First-principles data

Q: What does r2SCAN+rVV10 give for PCl3 adsorbed on amorphous SiO₂ with 4.1×10¹⁴ OH/cm² (A = 1.45 nm² per cell) (remark: one patch of a glass that a learned potential made; the slab has a lower form)?
A: The shortest distance from the molecule's Cl to the surface's H is 2.61 angstrom and the net QTAIM (Bader) charge of the adsorbed species is 0.02 e.

Task: estimate the r2SCAN+rVV10 result for MoCl5 adsorbed on a full inhibitor layer of iodoethane (bound by EtI + H* → C2H5* + HI; 4.5 per nm²) on amorphous Al₂O₃ with 7.2×10¹⁴ OH/cm² (A = 1.11 nm² per cell) (remark: one patch of a glass that a learned potential made; the slab has a lower form).
Answer: shortest distance from the molecule's Cl to the surface's H 1.94 angstrom, shortest distance from the molecule's Mo to the surface's O 2.04 angstrom, height of the precursor's Mo relative to the undisturbed layer's topmost non-H atom -0.8 angstrom and net QTAIM (Bader) charge of the adsorbed species -0.33 e